Calculated properties

According to ωB97X-D3(BJ), gaseous SiH2ClI (name: chloroiodosilane) has a Si(center)–H(ligand) distance of 1.472 Å, a Si–Cl interatomic distance of 2.042 Å, a Si–I interatomic distance of 2.407 Å, an angle subtended at Si by Cl and H of 109 degrees, an angle subtended at Si by Cl and I of 110 degrees and a θ(H–Si–H) of 112 degrees.
According to ωB97X-D3(BJ), the gas-phase abstraction SiH3N(CH3)2 + CH3 → SiH2N(CH3)2 + CH4 has a length of the reacting Si–H bond in the first reactant of 1.49 Å, a Mayer's bond order for the reacting silicon-hydrogen bond in the first-listed reactant of 0.95 and a q_Hirshfeld(Si) in the first reactant of 0.34 e.